{"compound": "SrY4Pt4", "space_group": "C2/m", "method": "DFT-r2SCAN", "ρ_calc [g/cm3]": 8.802, "nearest-neighbor distance averaged over all atoms [Å]": 2.895, "unit-cell edge length a [Å]": 10.31, "cell length b [Å]": 3.815, "unit-cell edge length c [Å]": 12.08, "∠(a, c) of the conventional cell [degrees]": 103.6}